LiBa4Sb3O12 (Im-3m): calculated and measured properties

Lattice constant a: measured: 8.217 Å | calculated: DFT-r2SCAN 8.239 Å